Computed values

| crystal | symmetry | case | method | remark | result |
|---|---|---|---|---|---|
| VZrPTe2 | - | sheet | DFT (LDA) | doubtful | conduction band minimum below the vacuum level 4.85 eV |
| PdNiGe | P3m1 | +1.6% biaxial strain in the (0001) plane | MACE-MPA-0 (machine-learned potential) | - | volume 14.3 A^3/atom |